Calculated properties

We ran ωB97X-D3(BJ) on gaseous HfBr(NMe2)3⁻ (doublet, anion of: bromotris(dimethylamido)hafnium) (remark: the ion is at best metastable) and found that its largest ∠N–Hf–N is 131 deg.